First-principles data

sodium silver palladium fluoride (Na5AgPdF8) (space group Immm) by DFT-r2SCAN -> maximum local magnetic moment 1.36 μB, Js 0.00 T, energy change from FM to the most stable non-FM ordering -21 meV per magnetic atom
lanthanum gadolinium oxide (LaGdO3) (space group P3m1) by r2SCAN+rVV10 -> crystal density 7.55 g/cm3, signed distance to the hull of all other phases (positive above) 22 meV atom⁻¹, cohesive energy Ec 7.15 eV/atom
lithium magnesium tin selenide (Li2MgSnSe4) (space group Pmn21) by r2SCAN+rVV10 -> average volume per atom 25.4 A^3/atom
cesium thallium fluoride (Cs3TlF6) (space group R-3c) by DFT-PBEsol -> crystal density 4.89 g/cm3
rubidium molybdenum bromide (Rb3MoBr6) (space group P6322) by r2SCAN+rVV10 -> formation energy -1.45 eV/atom
gallium chromium oxide (GaCrO3) (space group R3c) by r2SCAN+rVV10 -> formation energy -2.30 eV/atom
intermetallic Li4In (space group R-3m) by derived from the RPA on formation and cohesion (on PBEsol's orbitals) -> RPA formation energy per Li atom -0.26 eV
Gd3Pd7P4 (space group C2/m) by DFT-r2SCAN (remark: the magnetic order is undecided) -> maximum local magnetic moment 7.04 μB, Js 0.00 T, magnitude of the spin polarisation of the Fermi-level density of states 0.0 %, energy change from FM to the most stable non-FM ordering -3 meV per magnetic atom
B8 MnO by r2SCAN+U -> maximum local magnetic moment 4.23 μB, Js 0.00 T, energy change from FM to the most stable non-FM ordering -130 meV per magnetic atom; vs observed: MnO (Fm-3m): ordered moment = 4.79 μB (for Mn)
cesium vanadium fluoride (Cs3V2F9) (space group Ama2) by r2SCAN+U -> formation energy -3.17 eV/atom
scandium beryllium arsenide (ScBe3As3) (space group P63/mmc) by DFT-r2SCAN -> average volume per atom 16.6 A^3/atom
low-temperature Mg2NiH4 by DFT-r2SCAN -> crystal density 2.77 g/cm3, signed distance to the hull of all other phases (positive above) -57 meV atom⁻¹, cohesive energy Ec 2.79 eV/atom; vs observed: density = 2.72 g/cm³